Computed values

* C3H8NaO6P (No. 14): r²SCAN+rVV10 C11 34.7 GPa, C12 13.7 GPa, C13 12.1 GPa, C22 30.4 GPa, C23 20.7 GPa, C33 62.4 GPa
* Au4Ge (No. 65): r2SCAN C11 146 GPa, C12 126 GPa, C13 89.8 GPa, C22 133 GPa, C23 125 GPa, C33 144 GPa
* Mg6PdZn5 (No. 10): r2SCAN C46 -0.5 GPa
* Hf2In (No. 139): r2SCAN C11 198 GPa, C12 17.7 GPa, C13 69.6 GPa, C33 171 GPa, C44 67.4 GPa, C66 -0.4 GPa
* Sc2TeO6 (No. 150): r2SCAN C11 270 GPa, C12 115 GPa, C13 129 GPa, C33 224 GPa, C44 81.5 GPa, C14 -1.5 GPa
* BaMg2Al2N4 (No. 8): r2SCAN C44 103 GPa, C55 106 GPa, C66 108 GPa, C15 -14.7 GPa, C25 0.1 GPa, C35 10.0 GPa
* Sr2Ca3P4 (No. 14): r2SCAN C11 86.1 GPa, C12 22.6 GPa, C13 32.4 GPa, C22 101 GPa, C23 32.7 GPa, C33 106 GPa
* MgMnCr2Se6 (No. 146): r2SCAN C11 124 GPa, C12 46.2 GPa, C13 52.7 GPa, C33 109 GPa, C44 44.9 GPa, C14 -5.9 GPa
* Mn2IrS6 (P-1): r²SCAN+rVV10 C24 15.4 GPa, C25 -0.3 GPa, C26 0.0 GPa, C34 34.0 GPa, C35 -0.3 GPa, C36 -0.7 GPa
* Ca2ScO3 (No. 71): r2SCAN C44 86.0 GPa, C55 110 GPa, C66 87.4 GPa
* GdC6N9 (No. 63): r2SCAN C44 6.5 GPa, C55 20.5 GPa, C66 16.7 GPa
* BaPdSb2 (Cmcm): r²SCAN+rVV10 C44 26.7 GPa, C55 23.3 GPa, C66 32.3 GPa
* GaGeS3 (C2/m): r²SCAN+rVV10 C44 14.6 GPa, C55 11.5 GPa, C66 10.1 GPa, C15 4.0 GPa, C25 0.7 GPa, C35 -4.6 GPa
* O1-LiTiS2: r2SCAN C11 139 GPa, C12 20.4 GPa, C13 26.4 GPa, C33 120 GPa, C44 37.5 GPa, C14 4.3 GPa
* C2H9GeNO (No. 62): r²SCAN+rVV10 C44 2.5 GPa, C55 10.6 GPa, C66 3.2 GPa
* BiSc3Te2 (No. 139): r²SCAN+rVV10 C11 114 GPa, C12 70.2 GPa, C13 19.9 GPa, C33 164 GPa, C44 23.2 GPa, C66 72.4 GPa
* Cs6GaSb3 (No. 11): r²SCAN+rVV10 C46 -0.9 GPa
* Mg2PtIrO8 (No. 65): r2SCAN C11 370 GPa, C12 37.1 GPa, C13 95.0 GPa, C22 241 GPa, C23 103 GPa, C33 399 GPa
* La4BiTe2Se (No. 10): r²SCAN+rVV10 C44 52.2 GPa, C55 51.9 GPa, C66 34.5 GPa, C15 -24.2 GPa, C25 24.9 GPa, C35 -0.1 GPa
* BaBiO(BO3) (Pnma): r2SCAN C44 28.0 GPa, C55 28.2 GPa, C66 24.8 GPa
* Ca5Pt2Sn (No. 140): r2SCAN C11 68.6 GPa, C12 38.9 GPa, C13 30.3 GPa, C33 56.0 GPa, C44 23.9 GPa, C66 27.3 GPa
* CuAu6 (P4/mmm): r2SCAN C11 149 GPa, C12 145 GPa, C13 119 GPa, C33 166 GPa, C44 35.6 GPa, C66 56.0 GPa
* TbCoSn2 (P-1): r2SCAN C11 132 GPa, C12 44.3 GPa, C13 66.3 GPa, C22 114 GPa, C23 56.6 GPa, C33 153 GPa
* ScGeSi (No. 63): r2SCAN C44 73.4 GPa, C55 99.7 GPa, C66 68.5 GPa